r2SCAN gives the (001) surface of Ti5TaCo4 (space group P4/mmm) a surface energy per unit area of 2.30 J m⁻².
an optimally tuned hybrid (PBE-based) gives BaF4OTi (space group No. 57) an optimally tuned short-range exact-exchange fraction of 23.9 % and a quadratic spread of the Wannier function used to tune the functional of 1.23 Å².